Simulation summary

Q: What does HSE06-D3(BJ)//r2SCAN+rVV10 give for the etch step (*Si)GeH2(OH) + H(g) → *Si• + GeH3(OH)(g) (H• breaking the last Ge-Si back bond, from the Ge side) on (111)-oriented silicon in which every top surface atom carries one H atom (in-plane cell area of 1.15 nm²) (remark: its k-points omit Γ, so the gap may be too wide)?
A: The vacuum-aligned lowest unoccupied level of the product slab, free of gaseous products is -3.79 eV.